DFT results

## HfNI on In2Se3-oct
r2SCAN+rVV10 results
remark: unreliable, as it has next to no gap
binding energy: 15.1 meV/Å²
spacing: 3.64 Å

## WSi2N4/InSe heterobilayer
r2SCAN+rVV10 results
binding energy: 15.7 meV/Å²
spacing: 3.36 Å
interface dipole: -0.135 eV